Calculated properties

orthorhombic Ca2SnS4 (Cmcm) by r²SCAN+rVV10 -> formation energy per atom -1.50 eV/atom
LaCr2As3 (P63/mmc) by r²SCAN+rVV10 -> formation energy per atom -0.80 eV/atom
monoclinic MnRhZrO5 (P2_1/c) by r²SCAN+U -> formation energy per atom -2.36 eV/atom
monoclinic PdTaBO6 (C2/c) by r²SCAN -> formation energy per atom -2.04 eV/atom
tetragonal Pt3RhO5 (P4_2/mmc) by r²SCAN -> formation energy per atom -0.38 eV/atom
orthorhombic Cr2Si (Cmcm) by r²SCAN -> formation energy per atom -0.13 eV/atom
Zn5FeScO8 (R3m) by r²SCAN+U -> formation energy per atom -2.07 eV/atom
orthorhombic Mn2FeAl8 (Cmcm), spin polarization neglected by r²SCAN -> formation energy per atom -0.14 eV/atom